Cd2SeTe in Pmn21, no. 31 by PET-OMat-S (machine-learned potential) => average volume per atom 33.0 Å3/atom